Relaxed structures from a DFT study of interstitial C near the interface of Al2O3 on 4H-SiC(0001)

They can include metastable forms and reference structures, such as a clean host or a free molecule. Learned potentials proposed many of the starting structures, and made any amorphous part.

A periodic cell (Al50C76H4O81Si75, charge +1, net moment 1 μB), relaxed in r2SCAN:
286
Lattice="11.0974 0 0 -0.4268 11.0892 0 0.2194 0.2714 24.2736" pbc="T T T"
C 8.16 0.764 0.116
C 5.553 9.606 0.136
C 10.298 3.033 0.21
C 7.301 3.727 0.211
C 4.268 4.42 0.16
C 6.452 6.635 0.215
C 8.644 8.877 0.248
C 2.578 10.466 0.237
C 0.05 0.007 0.261
C 5.165 1.499 0.31
C 2.211 2.313 0.341
C 3.408 7.466 0.312
C 0.422 8.187 0.27
C 1.261 5.192 0.383
C 9.442 5.956 0.425
Si 6.466 0.24 0.795
Si 0.452 1.79 0.82
Si 8.582 2.487 0.792
Si 5.6 3.243 0.844
Si 4.751 6.124 0.8
Si 6.858 8.383 0.775
Si 8.982 10.646 0.846
Si 7.712 5.429 0.899
Si 1.626 6.958 0.926
Si 3.901 9.223 0.868
Si 0.888 9.879 0.914
Si 3.478 1.045 0.97
Si 2.622 4.018 0.99
Si 9.878 7.673 1.006
Si 10.669 4.697 1.054
C 6.453 0.267 2.715
C 0.479 1.761 2.734
C 8.583 2.494 2.72
C 5.59 3.245 2.747
C 4.722 6.195 2.711
C 6.885 8.417 2.7
C 3.871 9.174 2.749
C 9.009 10.637 2.744
C 3.461 1.036 2.817
C 2.605 3.996 2.835
C 7.716 5.45 2.784
C 1.733 6.936 2.794
C 0.91 9.902 2.791
C 10.697 4.709 2.88
C 9.861 7.681 2.851
Si 1.748 0.536 3.418
Si 9.858 1.274 3.381
Si 6.878 2 3.364
Si 3.901 2.761 3.433
Si 0.895 3.474 3.444
Si 8.977 4.207 3.434
Si 6.01 4.967 3.396
Si 3.033 5.723 3.425
Si 8.138 7.183 3.41
Si 5.17 7.928 3.356
Si 2.177 8.67 3.421
Si 10.288 9.418 3.423
Si 7.301 10.137 3.374
Si 4.328 10.884 3.405
Si 0.033 6.447 3.473
C 1.752 0.539 5.305
C 9.864 1.281 5.284
C 6.873 2.008 5.272
C 3.894 2.757 5.314
C 0.902 3.484 5.322
C 8.995 4.225 5.317
C 6.011 4.977 5.289
C 3.035 5.72 5.311
C 0.047 6.45 5.341
C 8.146 7.193 5.3
C 5.166 7.93 5.266
C 2.182 8.666 5.307
C 10.291 9.42 5.307
C 7.302 10.142 5.275
C 4.317 10.884 5.294
Si 6.451 0.284 5.916
Si 3.463 1.029 5.929
Si 0.472 1.763 5.938
Si 8.573 2.5 5.927
Si 5.605 3.249 5.923
Si 2.612 3.988 5.939
Si 10.711 4.718 5.947
Si 7.72 5.469 5.929
Si 4.743 6.212 5.929
Si 9.856 7.693 5.934
Si 6.869 8.425 5.923
Si 3.892 9.161 5.929
Si 0.903 9.901 5.936
Si 9.004 10.647 5.921
Si 1.757 6.945 5.952
C 6.443 0.285 7.804
C 3.464 1.034 7.813
C 0.479 1.766 7.821
C 8.572 2.506 7.815
C 5.611 3.258 7.808
C 2.615 3.991 7.822
C 10.718 4.724 7.827
C 7.734 5.479 7.807
C 4.748 6.216 7.817
C 1.759 6.941 7.832
C 9.864 7.699 7.809
C 6.868 8.427 7.811
C 3.888 9.166 7.823
C 0.909 9.896 7.82
C 9.004 10.651 7.806
Si 8.138 0.78 8.447
Si 5.176 1.53 8.434
Si 10.283 2.992 8.443
Si 4.327 4.488 8.443
Si 9.44 5.978 8.447
Si 8.576 8.925 8.446
Si 10.722 11.124 8.44
Si 2.192 2.266 8.453
Si 7.314 3.769 8.454
Si 1.331 5.215 8.462
Si 6.46 6.701 8.463
Si 3.465 7.443 8.464
Si 0.475 8.17 8.458
Si 5.593 9.652 8.469
Si 2.611 10.406 8.463
C 8.116 0.779 10.348
C 5.179 1.548 10.309
C 10.274 2.984 10.325
C 4.331 4.485 10.337
C 9.462 5.999 10.317
C 8.574 8.936 10.325
C 10.728 11.114 10.323
C 2.199 2.278 10.365
C 7.328 3.796 10.365
C 1.336 5.204 10.365
C 6.47 6.698 10.351
C 3.458 7.44 10.365
C 0.488 8.162 10.355
C 5.581 9.646 10.378
C 2.611 10.424 10.374
Si 0.476 1.759 10.911
Si 8.555 2.505 10.903
Si 5.631 3.268 10.916
Si 10.7 4.728 10.943
Si 8.999 10.657 10.916
Si 6.4 0.284 10.997
Si 3.49 1.071 10.978
Si 2.628 4.002 10.954
Si 7.795 5.536 11.036
Si 4.767 6.214 10.956
Si 1.756 6.916 10.977
Si 9.862 7.721 10.966
Si 6.876 8.419 11.007
Si 3.873 9.162 10.98
Si 0.906 9.883 10.963
H 0.507 1.705 12.387
H 4.734 6.186 12.448
O 10.615 4.69 12.528
O 6.16 0.309 12.625
O 8.435 2.471 12.566
O 5.637 3.224 12.59
O 2.784 4.029 12.637
O 1.848 6.876 12.646
O 9.761 7.905 12.621
O 6.921 8.285 12.607
O 3.721 9.259 12.643
O 0.878 9.693 12.615
O 9.092 10.753 12.553
O 3.634 1.177 12.662
O 8.031 5.693 12.671
Al 4.223 10.847 13.491
Al 4.061 2.972 13.557
Al 8.138 7.436 13.554
Al 9.577 1.086 13.749
Al 9.367 4.163 13.65
Al 2.027 8.506 13.69
Al 10.177 9.471 13.682
Al 6.924 2.431 13.774
Al 2.551 5.467 13.93
O 10.336 2.663 14.126
O 10.468 11.149 14.449
O 7.967 1.076 14.593
O 7.764 3.815 14.615
O 8.727 8.924 14.617
O 5.174 2.034 14.65
O 3.954 4.469 14.714
O 2.72 10.17 14.66
O 2.835 7.125 14.772
O 0.486 8.823 14.806
Al 1.075 11.046 14.929
O 2.012 1.668 14.964
O 1.279 4.581 14.965
O 9.777 5.295 15.03
Al 0.711 2.831 15.054
O 7.612 6.858 15.23
O 5.102 10.59 15.21
Al 7.965 5.192 15.738
Al 6.7 11.247 15.773
Al 0.147 5.529 15.97
Al 3.794 9.664 16.137
Al 4.755 1.368 16.23
Al 8.128 8.418 16.195
Al 4.454 4.438 16.401
Al 2.835 7.205 16.54
O 10.927 2.437 16.625
Al 0.372 8.652 16.618
O 0.95 6.934 16.672
O 0.567 10.665 16.692
O 6.245 4.43 16.756
O 4.535 8.042 16.779
O 6.415 1.417 16.909
O 7.436 10.086 16.856
O 2.306 8.922 16.963
O 4.036 2.806 17.06
O 9.676 8.432 17.206
O 3.499 11.144 17.181
O 8.945 5.18 17.316
O 3.256 5.566 17.296
Al 0.241 1.005 17.53
O 0.368 4.718 17.615
Al 6.853 2.995 17.677
Al 10.039 3.633 17.749
O 7.315 7.527 17.696
Al 1.854 10.391 18.045
O 8.538 2.688 18.073
Al 5.63 7.838 18.162
Al 8.786 6.674 18.301
O 1.795 1.16 18.404
Al 1.887 5.13 18.417
Al 3.272 2.147 18.497
O 9.643 11.269 18.526
Al 7.132 10.38 18.624
O 0.533 9.125 18.706
O 5.548 9.591 18.738
Al 9.832 9.408 18.921
O 10.627 2.652 19.241
O 2.392 3.555 19.192
O 4.705 1.408 19.357
Al 9.14 1.545 19.411
O 6.278 3.537 19.361
O 5.491 6.465 19.42
Al 4.398 10.73 19.423
O 7.399 0.852 19.544
O 9.991 7.353 19.497
O 8.147 9.331 19.573
O 2.704 10.408 19.581
O 8.266 5.649 19.71
O 1.533 6.252 19.775
Al 6.622 5.181 19.893
Al 0.629 7.822 20.038
Al 1.035 2.818 20.1
O 3.439 8.038 20.11
Al 5.958 2.146 20.45
Al 4.375 6.819 20.788
O 10.135 9.8 20.889
Al 9.391 6.325 20.986
Al 2.918 9.417 21.03
O 1.496 1.38 21.103
O 9.619 1.219 21.236
O 0.716 4.115 21.236
O 4.531 10.351 21.225
O 3.554 5.275 21.401
O 1.276 9 21.389
Al 8.477 9.209 21.394
Al 11.148 0.311 21.483
Al 1.66 5.7 21.539
O 4.496 2.501 21.613
O 8.137 7.435 21.647
O 6.51 5.157 21.735
O 11.011 6.974 21.685
O 7.236 2.371 21.79
O 5.458 7.816 21.93
O 9.264 4.73 22.021
O 7.214 10.36 21.951
Al 3.036 1.42 22.124
Al 8.23 0.942 22.38
Al 5.629 9.634 22.412
Al 7.676 3.98 22.526
Al 6.762 6.801 22.549
O 2.598 7.145 22.51
Al 4.031 4.007 22.578
Al 10.831 4.141 22.724
Al 0.023 8.719 22.654
O 2.799 11.004 23.029
O 2.651 2.825 23.148
O 9.314 9.064 23.099
O -0.043 11.018 23.116
O 1.168 5.202 23.247
C 3.283 7.846 23.237
H 5.361 1.755 23.491
H 9.722 6.288 23.613

A periodic cell (Al50C76H4O81Si75), relaxed in r2SCAN:
286
Lattice="11.0974 0 0 -0.4268 11.0892 0 0.2194 0.2714 24.2736" pbc="T T T"
C 8.166 0.757 0.13
C 4.282 4.392 0.148
C 10.307 3.033 0.211
C 7.319 3.701 0.241
C 3.422 7.431 0.24
C 0.411 8.179 0.202
C 5.567 9.594 0.169
C 0.043 0.038 0.275
C 5.172 1.478 0.312
C 2.214 2.309 0.317
C 6.45 6.631 0.258
C 8.639 8.877 0.275
C 2.565 10.443 0.258
C 1.256 5.197 0.37
C 9.433 5.945 0.426
Si 6.475 0.23 0.806
Si 0.456 1.799 0.84
Si 8.595 2.477 0.807
Si 5.61 3.227 0.842
Si 4.734 6.103 0.789
Si 6.865 8.367 0.807
Si 7.71 5.413 0.91
Si 1.637 6.962 0.876
Si 3.901 9.174 0.855
Si 0.857 9.862 0.886
Si 8.983 10.645 0.86
Si 3.481 1.043 0.955
Si 2.629 4.015 0.958
Si 10.672 4.697 1.048
Si 9.883 7.664 0.984
C 6.458 0.262 2.723
C 0.484 1.766 2.748
C 8.592 2.485 2.734
C 5.592 3.235 2.748
C 4.721 6.183 2.709
C 6.888 8.411 2.721
C 3.87 9.163 2.739
C 3.459 1.027 2.804
C 2.605 3.992 2.816
C 7.719 5.44 2.796
C 1.739 6.936 2.763
C 9.866 7.674 2.84
C 0.903 9.893 2.773
C 9.011 10.635 2.757
C 10.7 4.705 2.878
Si 1.746 0.528 3.406
Si 9.864 1.27 3.39
Si 6.882 1.995 3.367
Si 3.9 2.758 3.421
Si 0.9 3.476 3.442
Si 8.982 4.201 3.437
Si 6.009 4.96 3.394
Si 3.033 5.718 3.409
Si 8.145 7.173 3.41
Si 5.17 7.915 3.353
Si 2.174 8.663 3.404
Si 10.287 9.409 3.417
Si 7.305 10.132 3.382
Si 4.329 10.876 3.394
Si 0.04 6.444 3.456
C 1.751 0.531 5.296
C 9.866 1.276 5.291
C 6.874 2.004 5.274
C 3.892 2.752 5.306
C 0.904 3.482 5.321
C 8.998 4.22 5.32
C 6.011 4.971 5.289
C 3.033 5.714 5.301
C 0.05 6.446 5.33
C 8.149 7.186 5.301
C 5.165 7.923 5.263
C 2.181 8.661 5.296
C 10.291 9.413 5.303
C 7.302 10.138 5.279
C 4.315 10.878 5.285
Si 6.45 0.28 5.911
Si 3.461 1.023 5.919
Si 0.474 1.759 5.935
Si 8.574 2.497 5.928
Si 5.604 3.245 5.919
Si 2.612 3.985 5.934
Si 10.714 4.715 5.943
Si 7.721 5.462 5.928
Si 4.741 6.206 5.923
Si 1.757 6.94 5.943
Si 9.859 7.686 5.929
Si 6.869 8.418 5.918
Si 3.89 9.155 5.919
Si 0.903 9.895 5.928
Si 9.006 10.641 5.919
C 6.441 0.281 7.796
C 3.463 1.03 7.804
C 0.48 1.763 7.818
C 8.571 2.503 7.816
C 5.608 3.255 7.806
C 2.614 3.988 7.819
C 10.717 4.721 7.824
C 7.733 5.473 7.808
C 4.745 6.211 7.812
C 1.758 6.936 7.826
C 9.863 7.692 7.804
C 6.867 8.422 7.806
C 3.886 9.161 7.814
C 0.908 9.891 7.812
C 9.004 10.645 7.802
Si 8.137 0.775 8.44
Si 5.174 1.527 8.427
Si 2.191 2.263 8.449
Si 10.283 2.989 8.442
Si 4.325 4.483 8.442
Si 9.439 5.973 8.447
Si 8.575 8.919 8.441
Si 10.721 11.12 8.435
Si 7.311 3.764 8.457
Si 1.329 5.211 8.461
Si 6.457 6.696 8.458
Si 3.463 7.438 8.458
Si 0.473 8.165 8.452
Si 5.593 9.649 8.46
Si 2.609 10.402 8.453
C 8.116 0.774 10.333
C 5.175 1.546 10.298
C 10.271 2.981 10.325
C 4.326 4.482 10.336
C 9.458 5.995 10.317
C 6.465 6.695 10.345
C 0.483 8.158 10.346
C 8.571 8.931 10.318
C 10.725 11.111 10.317
C 2.198 2.275 10.361
C 7.323 3.79 10.372
C 1.329 5.2 10.366
C 3.455 7.437 10.357
C 5.582 9.647 10.365
C 2.61 10.42 10.358
Si 0.474 1.755 10.909
Si 8.552 2.495 10.903
Si 5.622 3.263 10.923
Si 10.691 4.724 10.95
Si 8.994 10.651 10.911
Si 6.402 0.287 10.981
Si 3.489 1.063 10.969
Si 2.624 3.999 10.956
Si 7.789 5.536 11.039
Si 4.763 6.213 10.952
Si 1.75 6.916 10.974
Si 9.858 7.718 10.966
Si 6.871 8.417 10.999
Si 3.875 9.16 10.965
Si 0.905 9.88 10.952
H 0.502 1.706 12.384
H 4.731 6.186 12.443
O 10.594 4.687 12.536
O 9.073 10.744 12.544
O 6.176 0.336 12.608
O 3.635 1.163 12.646
O 8.433 2.43 12.561
O 5.613 3.209 12.595
O 2.774 4.028 12.638
O 1.832 6.878 12.639
O 9.754 7.903 12.618
O 6.908 8.286 12.598
O 3.746 9.258 12.619
O 0.886 9.694 12.597
O 8.015 5.707 12.668
Al 4.251 10.838 13.483
Al 4.023 2.94 13.571
Al 8.117 7.44 13.561
Al 9.558 1.079 13.744
Al 9.373 4.154 13.684
Al 2.017 8.513 13.68
Al 10.164 9.46 13.694
Al 6.912 2.395 13.764
Al 2.544 5.458 13.94
O 10.327 2.652 14.138
O 10.47 11.151 14.412
O 7.958 1.059 14.606
O 5.15 1.997 14.644
O 7.747 3.802 14.583
O 8.701 8.92 14.608
O 2.719 10.169 14.606
O 3.933 4.442 14.735
O 2.869 7.126 14.736
O 0.487 8.821 14.788
O 2.013 1.707 14.891
Al 1.082 11.077 14.873
O 1.266 4.593 14.982
Al 0.698 2.846 15.072
O 9.773 5.257 15.088
O 5.16 10.504 15.137
O 7.621 6.834 15.228
Al 7.924 5.155 15.735
Al 6.69 11.225 15.794
Al 0.149 5.537 16.017
Al 3.83 9.663 16.064
Al 8.16 8.401 16.218
Al 4.757 1.445 16.261
Al 4.435 4.456 16.429
Al 2.841 7.217 16.497
O 0.987 6.948 16.632
Al 0.38 8.671 16.621
O 0.57 10.716 16.636
O 10.94 2.471 16.655
O 6.226 4.429 16.75
O 4.534 8.064 16.78
O 6.411 1.436 16.908
O 2.321 8.948 16.909
O 7.394 10.057 16.89
O 3.473 11.178 17.007
O 4.045 2.835 17.134
O 9.716 8.517 17.124
O 8.838 5.064 17.337
O 3.247 5.595 17.297
Al 0.203 1.001 17.553
Al 6.834 3.017 17.736
O 0.348 4.781 17.69
O 7.29 7.5 17.675
Al 10.026 3.634 17.789
Al 1.935 10.568 17.829
O 8.512 2.686 18.125
Al 5.633 7.861 18.164
O 1.827 1.203 18.337
Al 8.415 6.363 18.43
O 10.043 0.266 18.543
Al 1.896 5.214 18.48
Al 3.294 2.172 18.59
O 0.533 8.995 18.638
Al 7.172 10.374 18.672
O 5.564 9.568 18.834
Al 9.867 8.885 18.935
O 2.392 3.602 19.229
O 10.603 2.734 19.3
O 4.602 1.18 19.427
Al 9.143 1.552 19.427
O 6.087 3.437 19.376
O 5.37 6.599 19.424
O 9.695 7.11 19.399
O 2.566 10.187 19.407
O 7.378 0.846 19.586
O 8.221 9.321 19.599
Al 4.267 10.447 19.644
O 7.869 5.485 19.836
O 1.78 6.478 19.806
Al 1.804 8.486 19.789
Al 1.012 2.92 20.132
Al 6.137 5.083 20.129
Al 5.955 1.975 20.423
O 3.512 8.332 20.377
Al 9.251 6.253 20.947
Al 4.303 6.887 20.887
O 10.215 9.698 21.013
O 1.488 1.42 21.058
O 4.285 5.097 21.097
O 9.62 1.197 21.23
O 0.698 4.287 21.188
Al 8.502 9.195 21.406
O 4.54 10.408 21.424
Al 11.141 0.297 21.464
Al 1.291 6.033 21.542
O 1.393 8.988 21.497
O 4.507 2.398 21.634
O 8.131 7.438 21.694
O 7.227 2.333 21.808
O 10.838 6.93 21.759
Al 3.034 9.439 21.928
O 9.269 4.665 22.003
O 6.564 5.128 21.952
O 5.518 7.856 21.974
O 7.26 10.367 21.952
Al 3.002 1.451 22.1
Al 8.256 0.944 22.389
O 2.957 6.782 22.416
Al 4.164 4.008 22.507
Al -0.07 8.633 22.503
Al 5.749 9.618 22.467
Al 7.708 3.929 22.551
Al 6.776 6.786 22.602
Al 10.837 4.154 22.717
O 2.718 10.969 23.007
O 2.644 2.851 23.123
C 3.309 7.852 23.143
O 9.301 9.113 23.137
O -0.056 11.251 23.123
O 1.132 5.251 23.239
H 5.376 1.735 23.492
H 9.709 6.269 23.613

A periodic cell (Al50C76H4O81Si75, charge -4), relaxed in r2SCAN:
286
Lattice="11.0974 0 0 -0.4268 11.0892 0 0.2194 0.2714 24.2736" pbc="T T T"
C 4.323 4.378 0.137
C 8.18 0.76 0.156
C 10.342 3.083 0.217
C 0.353 8.24 0.197
C 5.596 9.584 0.208
C 0.015 0.113 0.309
C 5.188 1.45 0.308
C 2.245 2.285 0.301
C 7.34 3.688 0.262
C 1.309 5.228 0.346
C 6.514 6.62 0.251
C 3.553 7.377 0.321
C 8.63 8.891 0.315
C 2.628 10.287 0.256
C 9.466 5.962 0.452
Si 1.755 7.043 0.597
Si 6.493 0.214 0.797
Si 8.633 2.48 0.798
Si 5.62 3.201 0.825
Si 4.776 6.121 0.778
Si 6.872 8.362 0.82
Si 0.894 9.893 0.826
Si 3.477 0.912 0.85
Si 0.476 1.838 0.851
Si 2.661 4.017 0.923
Si 7.745 5.409 0.899
Si 3.921 9.111 0.888
Si 8.993 10.656 0.898
Si 10.731 4.736 1.044
Si 9.893 7.694 1.003
C 6.463 0.251 2.739
C 8.61 2.481 2.747
C 4.753 6.161 2.733
C 3.466 1.005 2.765
C 0.498 1.78 2.773
C 5.605 3.219 2.75
C 2.62 3.987 2.803
C 7.734 5.429 2.805
C 1.727 6.94 2.76
C 6.894 8.394 2.752
C 3.899 9.128 2.793
C 0.886 9.899 2.764
C 9.004 10.629 2.8
C 10.72 4.713 2.888
C 9.869 7.673 2.867
Si 1.759 0.519 3.379
Si 9.877 1.267 3.389
Si 6.892 1.982 3.353
Si 3.901 2.734 3.38
Si 0.918 3.485 3.431
Si 9.004 4.201 3.425
Si 6.017 4.945 3.386
Si 3.025 5.737 3.363
Si 0.075 6.458 3.442
Si 8.155 7.165 3.411
Si 5.176 7.891 3.362
Si 2.168 8.641 3.368
Si 10.297 9.407 3.413
Si 7.301 10.119 3.388
Si 4.324 10.855 3.375
C 1.755 0.526 5.296
C 9.87 1.27 5.305
C 6.88 1.995 5.28
C 3.895 2.742 5.296
C 0.91 3.482 5.328
C 9.005 4.213 5.326
C 6.019 4.956 5.299
C 3.038 5.708 5.297
C 0.044 6.44 5.345
C 8.149 7.176 5.317
C 5.171 7.908 5.29
C 2.178 8.66 5.3
C 10.291 9.406 5.317
C 7.3 10.127 5.3
C 4.317 10.873 5.291
Si 6.447 0.271 5.902
Si 3.463 1.017 5.902
Si 0.482 1.756 5.921
Si 8.577 2.491 5.919
Si 5.604 3.233 5.903
Si 2.62 3.983 5.914
Si 10.718 4.715 5.934
Si 7.724 5.452 5.922
Si 4.741 6.192 5.913
Si 1.758 6.935 5.92
Si 9.861 7.677 5.924
Si 6.868 8.405 5.92
Si 3.887 9.146 5.903
Si 0.907 9.888 5.915
Si 9.008 10.632 5.914
C 6.439 0.275 7.8
C 3.46 1.024 7.802
C 0.478 1.756 7.82
C 8.569 2.497 7.821
C 5.605 3.245 7.806
C 2.614 3.981 7.818
C 10.716 4.713 7.831
C 7.732 5.463 7.815
C 4.743 6.199 7.819
C 1.757 6.929 7.827
C 9.861 7.686 7.813
C 6.868 8.413 7.819
C 3.885 9.154 7.817
C 0.905 9.886 7.816
C 9.003 10.638 7.809
Si 8.135 0.767 8.434
Si 5.17 1.519 8.419
Si 2.189 2.257 8.439
Si 10.281 2.982 8.437
Si 4.322 4.474 8.436
Si 9.437 5.967 8.444
Si 3.461 7.43 8.45
Si 0.472 8.158 8.446
Si 8.574 8.912 8.441
Si 2.608 10.394 8.442
Si 10.719 11.113 8.431
Si 7.306 3.754 8.454
Si 1.329 5.205 8.453
Si 6.453 6.687 8.455
Si 5.59 9.642 8.454
C 8.111 0.765 10.33
C 5.168 1.538 10.294
C 10.263 2.972 10.327
C 4.32 4.473 10.338
C 9.45 5.989 10.32
C 6.459 6.687 10.347
C 0.476 8.15 10.348
C 8.567 8.924 10.324
C 10.719 11.104 10.321
C 2.192 2.268 10.357
C 7.312 3.781 10.379
C 1.322 5.193 10.368
C 3.45 7.431 10.358
C 5.58 9.642 10.365
C 2.605 10.411 10.351
Si 0.469 1.748 10.906
Si 8.543 2.484 10.902
Si 5.608 3.252 10.932
Si 10.682 4.716 10.947
Si 4.755 6.205 10.948
Si 0.903 9.871 10.948
Si 8.987 10.644 10.914
Si 6.397 0.284 10.976
Si 3.482 1.052 10.958
Si 2.616 3.992 10.954
Si 7.781 5.528 11.037
Si 1.745 6.91 10.973
Si 9.851 7.712 10.972
Si 6.866 8.409 10.998
Si 3.873 9.156 10.96
H 0.499 1.704 12.381
H 4.723 6.175 12.44
O 10.566 4.678 12.531
O 9.049 10.735 12.548
O 6.172 0.349 12.604
O 3.621 1.148 12.63
O 8.409 2.405 12.557
O 5.58 3.186 12.604
O 2.759 4.02 12.634
O 1.822 6.875 12.638
O 9.738 7.897 12.626
O 6.896 8.275 12.595
O 3.759 9.256 12.609
O 0.891 9.689 12.589
O 8.001 5.699 12.668
Al 4.252 10.833 13.495
Al 3.966 2.898 13.587
Al 8.09 7.433 13.583
Al 9.338 4.162 13.688
Al 2.006 8.519 13.689
Al 10.138 9.443 13.724
Al 9.535 1.074 13.75
Al 6.883 2.363 13.762
Al 2.546 5.46 13.948
O 10.3 2.653 14.125
O 10.463 11.149 14.395
O 7.936 1.042 14.608
O 5.098 1.941 14.641
O 7.711 3.792 14.56
O 8.668 8.897 14.623
O 2.71 10.176 14.573
O 3.908 4.41 14.742
O 2.896 7.135 14.717
O 2.002 1.738 14.816
O 0.468 8.807 14.776
O 1.237 4.615 14.938
Al 1.084 11.092 14.861
Al 0.68 2.87 15.054
O 9.736 5.267 15.07
O 5.184 10.433 15.093
O 7.551 6.819 15.222
Al 7.833 5.139 15.746
Al 6.663 11.21 15.812
Al 0.119 5.566 15.983
Al 3.849 9.655 16.058
Al 4.719 1.475 16.298
Al 8.098 8.389 16.26
Al 4.408 4.45 16.45
Al 2.863 7.243 16.491
O 10.962 2.506 16.626
O 1.006 6.95 16.575
Al 0.381 8.668 16.639
O 0.576 10.722 16.6
O 6.2 4.395 16.716
O 4.54 8.09 16.802
O 6.375 1.426 16.881
O 2.313 8.961 16.851
O 7.382 10.059 16.903
O 3.465 11.173 16.936
O 9.697 8.478 17.083
O 4.021 2.843 17.177
O 3.24 5.613 17.246
O 8.757 5.092 17.309
Al 0.218 1.025 17.517
O 0.291 4.822 17.624
Al 6.809 2.982 17.747
Al 9.955 3.676 17.737
O 7.22 7.53 17.71
Al 1.959 10.596 17.802
O 8.49 2.661 17.994
O 1.845 1.213 18.257
Al 5.519 7.896 18.318
O 10.02 0.363 18.439
Al 1.852 5.283 18.417
Al 8.287 6.325 18.469
O 0.513 8.907 18.579
Al 3.258 2.189 18.675
Al 7.199 10.393 18.713
Al 9.875 8.748 18.902
O 5.607 9.626 18.933
O 2.315 3.675 19.132
O 10.469 2.914 19.283
Al 9.16 1.581 19.419
O 6.07 3.372 19.36
O 5.493 6.508 19.434
O 9.643 7.028 19.365
O 2.462 10.158 19.385
O 7.388 0.888 19.546
O 4.524 1.1 19.479
O 8.333 9.374 19.602
O 1.747 6.518 19.694
Al 1.884 8.436 19.724
O 3.718 8.209 19.808
Al 4.137 10.153 19.843
O 7.88 5.358 19.854
Al 0.869 3.212 20.076
Al 6.117 5.003 20.189
Al 5.929 1.907 20.42
O 1.325 1.802 20.933
Al 4.324 6.898 20.873
O 4.379 5.008 21.012
Al 9.233 6.191 20.956
O 9.666 1.111 21.135
O 0.649 4.544 21.128
O 10.32 9.703 21.141
Al 8.535 9.235 21.441
Al 0.302 0.333 21.547
O 1.463 8.519 21.452
O 4.484 2.381 21.61
Al 1.36 6.295 21.558
O 8.131 7.445 21.628
O 4.283 10.277 21.629
O 7.251 2.293 21.809
O 10.725 6.874 21.799
Al 2.854 1.52 21.87
O 5.547 7.86 21.915
O 7.199 10.359 21.936
O 9.26 4.623 22.027
O 6.601 5.122 21.991
O 1.715 11.013 22.018
O 3.101 6.72 22.211
Al 8.369 0.909 22.378
Al 4.152 4.008 22.483
Al -0.101 8.544 22.473
Al 5.658 9.578 22.513
Al 7.714 3.888 22.571
Al 6.791 6.807 22.58
Al 2.668 9.617 22.574
Al 10.882 4.252 22.697
O 2.64 2.821 23.1
O 10.974 0.55 23.207
O 1.178 5.294 23.216
O 9.252 9.086 23.174
C 3.019 7.791 23.261
H 5.408 1.705 23.486
H 9.737 6.297 23.638
